DFT results

Ga2SSeTe (Cm), (010) facet, 5.8-Å-thick slab by PBEsol => ionization energy 5.57 eV
PbSiGe6 (I-4) by GFN1-xTB (tight binding) => average volume per atom 25.7 A^3/atom
Ta3WS7Se (Cm), neutral Ta vacancy defect (site 3 of 3), 36-atom simulation cell, with respect to the elemental phases by PET-OMat-S (machine-learned potential) (remark: doubtful: it includes the strain energy of another functional's geometry) => defect formation enthalpy ΔHf 5.58 eV
Hf3Zr3TiN8 (R-3m), neutral N vacancy (6-fold site), 60-atom cell by r2SCAN => average outward breathing displacement of the defect's nearest neighbours 0.041 Å, displacement d_max of the most displaced host atom 0.048 Å